DFT results

C1 Hf6 (P-31m, no. 162), point defect V_Hf⁰, 28 atoms/cell | OFR2 | electronic density of states near the Fermi level (within about 0.4 eV): 0.859 states/eV per atom
F8 Fe3 H4 O2 (C2/m, no. 12), point defect V_O⁰, 34 atoms/cell | LDA (remark: not the ground state) | electronic density of states near the Fermi level (within about 0.4 eV): 0.448 states/eV per atom | spin polarization near the Fermi level: -92.60 % | total magnetic moment per cell: 27.88 μB | maximum atom-resolved spin moment: 4.053 μB